| Compound | Space group | Theory | Theoretical energy gap [eV] |
|---|---|---|---|
| monoclinic HgCN2 (mercury(II) cyanamide) | P2_1/c, #14 | r²SCAN+rVV10 | 2.2 |